Simulation summary

PBEsol on HSE06 geometries gives an oxygen divacancy in theta-Al$_2$O$_3$ (charge -1, spin 1/2, on the O site with 3 Al at a mean 1.83 Å and the O site with 3 Al at a mean 1.79 Å, about C1 symmetry, nucleus: Al with 3 O at 1.81 to 1.91 Å, 2.93 Å from the atom with the most spin) (remark: the isotropic part lacks core polarization) a ²⁷Al Fermi contact coupling A$_{iso}$ of 24.9 MHz and a b(²⁷Al) = (A$_∥$ − A$_{iso}$)/2 of 12.7 MHz.
HISS predicts that an ordinary Si-O bond near the interface of SiO$_2$ with Si(001) (0.7 Å into the amorphous SiO2 from interface 1, total charge 0, reaction: among the atoms of Si-O + HCl, a step that breaks Cl-H and forms Si-Cl and O-H) (remark: one path at one site in one model; not checked against measurements) has an energy of the final state relative to the initial state of 1.56 eV.
B3LYP-D4/C-PCM predicts that the attack of HF(aq) that breaks the Si–N bond of SiF$_3$-N(SiH$_3$)$_2$ (a cluster representing silicon nitride) (1 additional explicit water molecule(s), etchant 1 mol/L, associative pathway) (remark: this method missed its lab check; ωB97M-V's Si-N barriers are far below those from measured etch rates) has a Gibbs free energy increase at 25 °C between the two points that define the ωB97M-V barrier of 71.7 kJ/mol.
harmonic transition-state theory on RPBE//rev-vdW-DF2 predicts that the reaction SiCl4* → SiCl3* + Cl* on Ni-terminated δ-Ni2Si(100) (axes b < a < c) precovered with 3.8 SiCl per nm² (1.05 nm² cell) (remark: any barrier to entering the layer is left out; the saddle is mainly another motion than the bond's breaking) has a log10 of the probability of reaction per impinging gas molecule at 300 °C, provided the layer does not block it of -13.5.
LAK ΔSCF on r2SCAN geometries gives a Zn atom (with a share of the trapped electrons; neighbours O at 1.87 and 2.02 Å; nearest metal Zn at 2.44 Å; 3.09 Å from the defect) at interstitial H (charge -1; as a hydroxyl; nearest metals Zn at 2.4 Å, Zn at 2.5 Å, Zn at 2.5 Å, Zn at 2.8 Å and Zn at 3.1 Å) in a-Ga-Zn-O (cation ratio Ga:Zn = 1:5) (remark: not checked against measurements; a learned potential made the glass; it may ionize in a larger cell; metals trap two of the electrons, and in HSE06 such forms are almost never as stable as charge +1; without the cell's charged background, about 0.2 eV higher per unit of positive charge) a Zn 2p chemical shift in binding energy, referenced to the average of all Zn sites in the defect-free film of -0.48 eV.
r2SCAN with HSE06 band edges gives ruthenium on the yttrium site in cubic Y$_2$O$_3$ (Wyckoff 8a site with 6 O neighbours, mean distance 2.28 Å, under the most favourable growth conditions, Δμ_Ru = 0 eV and Δμ_Y = -6.74 eV relative to the elemental phases) (remark: not converged with the cell's size; not checked against measurements) a formation energy at the VBM for charge state +3 of -3.79 eV.
r2SCAN+rVV10 predicts that the 180° domain wall on the (11$\bar{2}$0) plane in wurtzite Al$_{0.667}$Mg$_{0.167}$Hf$_{0.167}$N (armchair domain wall, single random-alloy snapshot (240 sites)) (remark: not checked against measurements) has a DW energy of 248 mJ/m² and an average activation energy per unit wall area for moving a flat domain wall by one step of 158 mJ/m².
r2SCAN ΔSCF on HSE06 geometries predicts that an O atom (bonded to 3 Ga at 1.84 to 1.96 Å; 5.1 Å into the β-Ga2O3 from the interface) in a stack of a-SiO$_2$/(001) β-Ga$_2$O$_3$ heterostructure (remark: atoms' shifts narrowly missed their lab check; one small model of the interface) has an O 1s CLS vs. the average BE in the β-Ga$_2$O$_3$ interior of -0.01 eV.
PBEsol on rescaled r2SCAN geometries gives an isolated [10$\bar{1}$0] wire in vacuum, 0.62 nm in diameter, of trigonal tantalum nitride Ta$_2$N (P$\bar{3}$m1, no. 164) (12 atoms/cell, cell formula Ta$_8$N$_4$, competing magnetic solution, m$_{max}$ = 0.12 μ_B, Σm_i = 0.84 μ_B) an energy per 12-atom cell above the magnetic state with local moments of up to 0.05 μB totaling 0.34 μB of -0.006 eV.
LAK on r2SCAN geometries predicts that an O atom (bonded to 3 In and 1 Ga; 3.75 Å from the defect) at an O vacancy (charge +2; the missing O was bonded to 2 In and 1 Ga; nearest metals Ga at 2.0 Å, In at 2.1 Å, In at 2.5 Å, In at 3.0 Å and In at 3.2 Å) in a-In-Ga-O (cation ratio In:Ga = 1:2) (remark: such values missed their lab check; a learned potential made the glass; the sign means little, as η is near 1) has a ¹⁷O quadrupole coupling constant (C_Q) of 4.92 MHz.
DFT-PBEsol gives diffusion of the pair of substitutional Mn and a vacancy on Al sites along the Σ5 (310)[001] symmetric tilt grain boundary in CsCl-type IrAl (remark: not checked against measurements; a path might leave an antisite behind) a migration energy along [1$\bar{3}$0] of 4.27 eV, a minimum migration barrier over directions, relative to the bulk value of -1.99 eV and a migration barrier in the easiest direction minus the bulk's, plus the segregation energy of -1.53 eV.
r2SCAN+rVV10 gives the reaction NH2* → NH* + H* (decomposition of an adsorbed fragment; the group's H moves to a surface Si atom that is bonded to its site) at the two atoms of one dimer (Si-NH2 and bare Si) on 2×1-reconstructed 3C-SiC(001) surface, otherwise fully H-terminated (1.52 nm² surface cell) (remark: other bonds change too; the reference surface relaxed to a lower form) a H-Si bond length of the newly formed bond in the product of 1.52 Å.
HISS gives substitutional indium (In_Si) near the interface in an amorphous SiO$_2$-on-InGaZnO$_4$ stack, both layers amorphous (5.5 Å into the amorphous SiO2 from interface 1, at a site bonded to 4 O, Fermi level at the VBM of amorphous InGaZnO4, against tetragonal In and Si) (remark: one site in one model; a hybrid's energy for a metal is a doubtful reference; not checked against measurements) a defect formation energy in charge state +1 of 7.43 eV, a defect formation energy in charge state 0 of 8.62 eV and a defect formation energy in charge state -1 of 9.95 eV.
DFT-r2SCAN predicts that carbon on the indium site in cubic indium aluminum phosphide InAl$_3$P$_4$ (P$\bar{4}$3m, no. 215) (ordered alloy) has a Bader charge of the C atom in charge state +1 of -1.07 e, a Bader charge of the C atom in charge state 0 of -1.29 e and a Bader charge of the C atom in charge state -1 of -1.75 e.
HSE06 ΔSCF predicts that a Si atom (bonded to 1 P at 2.33 Å, 2 Si at 2.37 to 2.39 Å and 1 Ge at 2.41 Å; bonded to the added P; 4.5 Å into the Si0.75Ge0.25 from the Si0.75Ge0.25/SiO2 interface at the channel's upper face) at P on Si's site with added H (charge 0; 1.9 Å into the Si0.75Ge0.25 from the Si0.75Ge0.25/SiO2 interface at the channel's upper face) in a stack of HfO$_2$/SiO$_2$ gate stack on Si$_{0.75}$Ge$_{0.25}$(001) biaxially strained to Si (remark: atoms' shifts narrowly missed their lab check; one small model of the interface; the alloy is an ordered stand-in; the frozen core made Si's shifts 12% too large in test molecules) has a Si 2p chemical shift relative to the same atom in the absence of the defect of 0.56 eV.
PBE0-D4//rev-vdW-DF2 predicts that solid Lu(C13H32N3Si2)(hmds)2 (C13H32N3Si2 has SMILES CC(C)N=C([N-]C(C)C)N([Si](C)(C)C)[Si](C)(C)C) (molecular crystal, space group P21/c, 4 formula units per primitive cell, hypothetical packing copied from the Ce analogue) (remark: the same calculation in rev-vdW-DF2 missed its lab check on differences between like compounds) has a static energy of sublimation ΔE$_{sub}$, phonons and molecular vibrations excluded of 134.8 kJ/mol, a Δ$_{sub}$H at 298 K (approximated by static Δ$_{sub}$E − 2RT) of 129.8 kJ/mol and a D4 dispersion correction to the static sublimation energy of 172.2 kJ/mol.
r2SCAN+rVV10//rev-vdW-DF2 gives the reaction Rh(acac)(cod)* → Rh(cyclo[CH2CH2CHCHCH2CHCHCH])(acac)* + H* on Rh(111) precovered with 23.5 B per nm² (1.57 nm² cell, acac: acetylacetonate, cod: 1,5-cyclooctadiene) (remark: the same calculation in rev-vdW-DF2 missed its lab check on clean surfaces' barriers; the layer has a lower arrangement that the search missed; the surface itself rearranges; the search may have missed a lower arrangement of the layer; the slab's lower magnetic state isn't used; it binds differently on the clean surface) a change in apparent activation energy relative to the clean surface, both measured from the gas phase of 1.82 eV.
HSE06 ΔSCF on r2SCAN+rVV10 geometries predicts that a C atom (in C10H31N5Ta; bonded to 3 H and N; one of 10 alike) of reacted Ta(NMe2)5 (turned into C10H31N5Ta (with H from the slab, on O)) on anatase TiO$_2$(001) hydroxylated to 4.7 terminal OH groups/nm² (coverage = 0.78/nm2) (remark: not checked against measurements; the real surface's full reconstruction is left out; other products may be lower) has a ΔE$_b$ C 1s relative to C bonded to 3 H and N in PDMAT vapor of 0.01 eV.
HSE06 ΔSCF on r2SCAN+rVV10 geometries predicts that a Si atom (in C4H12NSi; bonded to 2 H and N, and to O of the surface) of the adsorbed product of the step O-H* + SiH2(NEt2)2 → O-SiH2(NEt2)* + HNEt2 on hydroxylated ($\bar{1}$11) face of monoclinic-phase HfO$_2$ bearing 2.3 terminal and 2.3 bridging OH groups per square nanometer (coverage = 0.76/nm2) (remark: its lab check passed, but had no case like this; the product may have lower forms) has a Si 2p3/2 binding energy (referenced to the vacuum level of the adsorbate-free surface, calibrated to one measured line) of 106.22 eV.
DFT-r2SCAN gives interstitial hydrogen in amorphous indium hafnium oxide (In:Hf = 5:1) (q = -1, d(H–In) = 1.88, 1.97 Å, d(H–Hf) = 2.22 Å, nearest H···O = 2.46 Å) (remark: a learned potential made the glass; this method's wavenumbers just missed their lab check) a highest hydrogen mode frequency, harmonic of 1519 cm⁻¹ and a Bader charge on H of -0.52 e.
rev-vdW-DF2 gives Al(C$_2$H$_5$)$_3$* → Al(C$_2$H$_5$)$_2$* + C$_2$H$_5$* on I-precovered (5.2 nm⁻²) Al/Sc-terminated Al$_3$Sc(111) (surface cell area 1.16 nm²) (remark: the saddle has no imaginary mode on a rigid slab) a d(Al–C) at the transition state for the bond being cleaved of 3.23 Å, a net atomic Bader charges summed over the adsorbate in the transition state of -0.02 e and a ZPE(TS) − ZPE(reactant state) of 0.01 eV.
r2SCAN+rVV10 gives the reaction NH3(g) → NH2* + H* (dissociative adsorption) at the two atoms of one dimer (bare Ge and bare Ge) on otherwise Cl-covered Ge(001)-2×1 (2.56 nm² cell) (remark: this method missed its lab check on barriers) a ΔE‡ (from the adsorbed state) of 1.67 eV, an apparent activation energy (TS relative to the separated reactants) of -0.18 eV and a reverse barrier of 1.11 eV.
DFT-HSE06 predicts that the complex formed by calcium on the aluminum site and a nitrogen vacancy in wurtzite AlN (P6$_3$mc, no. 186) (charge -1, spin 1/2, about C1 symmetry, nucleus: N with 4 Al at 1.86 to 1.91 Å, 4.91 Å from the atom with the most spin) has an a$_{iso}$(¹⁴N) of 22.6 MHz, a dipolar hyperfine coupling T of ¹⁴N (A∥ = A$_{iso}$ + 2T) of 2.28 MHz, a ¹⁴N quadrupole coupling constant e²qQ/h of 0.15 MHz, an EFG asymmetry (V$_{xx}$ − V$_{yy}$)/V$_{zz}$ of 0.41, a Voronoi spin population of the atom of 0.053 electrons and a s-projected spin magnetization within the atom's PAW sphere of 0.008 electrons.
PBE0-D3(BJ)/SMD//B3LYP-D4 gives the aqueous cleavage of the B-N bond of B(NH2)2-NHB(NH2)2 (a cluster model of boron nitride) by F⁻ (3 further explicit waters, etchant at 1 mol/L, associative path) (remark: this method missed its lab check; the change with temperature is unreliable) a lg(k/s⁻¹) per bond from Eyring theory at 80 °C and c(etchant) = 1 mol/L of -6.4.